| Compound | Symmetry | Case | Method | Result |
|---|---|---|---|---|
| Ge₃Si₃N₈ | R3̄m | biaxial ε∥ = +0.5%, (0001) plane | PBE | computed bandgap energy 2.50 eV |
| CdI2-type MgI₂ | P3̄m1 | biaxial ε∥ = -1.2%, (0001) plane | vdW-DF2 | electron band mass 0.52 m₀ |